At the optB86b-vdW level, a bilayer of SnSSe (Se-Sn-S from the bottom) on HfSe2 in AbC CaB stacking (sites lettered from the bottom, anions in capitals, strained to a common lattice) (remark: not checked against measurements; sensitive to the choice of valence shells) shows a ΔE_stack vs. AbC AbC of 82.60 meV per unit cell and a vdW gap d_vdW (atomic plane to atomic plane) of 3.665 Å. According to r²SCAN+rVV10, a HfS2 monolayer capped by HfSSe (Se-Hf-S from the bottom), with the cap layer shifted 7/12 of the long in-plane cell diagonal from AbC CaB stacking (heterostructure strained to a common lattice, labels start at the bottom plane, capital letters mark anions, AbC AbC stacking sits at 1/3) (remark: not checked against measurements) has a ΔE_stack vs. AbC AbC of 23.94 meV per unit cell, a vdW gap d_vdW (atomic plane to atomic plane) of 3.241 Å and an electrostatic potential difference (vacuum above minus vacuum below) of 48.7 mV. According to HSE06-D3(BJ) on r²SCAN+rVV10 geometries, a parallel bilayer of CdI2-type ZnI2 midway between AbC AbC and AbC BcA stacking (atomic planes listed from the bottom, A/B/C for anions and a/b/c for cations) (remark: not checked against measurements; sensitive to the layer spacing, which this method didn't relax) has a ΔE_stack vs. AbC AbC of 22.59 meV per unit cell. At the r²SCAN+rVV10 level, a parallel bilayer of MgCl2 on HfS2 with its upper layer shifted 1/6 of the cell's long diagonal from AbC CaB stacking (heterostructure strained to a common lattice, labels start at the bottom plane, capital letters mark anions, AbC AbC stacking sits at 1/3) (remark: not checked against measurements) shows a ΔE_stack vs. AbC AbC of 35.37 meV per unit cell, a vdW gap d_vdW (atomic plane to atomic plane) of 3.435 Å and an electrostatic potential difference (vacuum above minus vacuum below) of 84.3 mV. According to HSE06-D3(BJ) on r²SCAN+rVV10 geometries, a parallel bilayer of CdI2 midway between AbC AbC and AbC BcA stacking (sites lettered from the bottom, anions in capitals) (remark: not checked against measurements; sensitive to the layer spacing, which this method didn't relax) has a ΔE_stack vs. AbC AbC of 24.95 meV per unit cell. At the optB86b-vdW level, a bilayer of HfSSe (S-Hf-Se from the bottom) midway between AbC AbC and AbC BcA stacking (sites lettered from the bottom, anions in capitals) (remark: not checked against measurements; sensitive to the choice of valence shells) shows a ΔE_stack vs. AbC AbC of 26.86 meV per unit cell and a vdW gap d_vdW (atomic plane to atomic plane) of 3.161 Å. According to r²SCAN+rVV10, a bilayer of ZrSSe (Se-Zr-S from the bottom) on PtSe2 midway between AbC AbC and AbC BcA stacking (sites lettered from the bottom, anions in capitals, strained to a common lattice) (remark: not checked against measurements) has a ΔE_stack vs. AbC AbC of 28.74 meV per unit cell, a vdW gap d_vdW (atomic plane to atomic plane) of 3.216 Å and an electrostatic potential difference (vacuum above minus vacuum below) of 14.0 mV. At the rev-vdW-DF2 level, a parallel heterobilayer of MgCl2 on ZrS2 with AbC BcA stacking (site order bottom to top, uppercase = anion, coherently strained layers) (remark: not checked against measurements) shows a ΔE_stack vs. AbC AbC of 10.13 meV per unit cell, a vdW gap d_vdW (atomic plane to atomic plane) of 3.113 Å, an electrostatic potential difference (vacuum above minus vacuum below) of 66.7 mV, an interlayer shear mode frequency in the rigid-layer approximation of 15.9 cm^-1 and a rigid-layer breathing mode frequency of 40.9 cm^-1.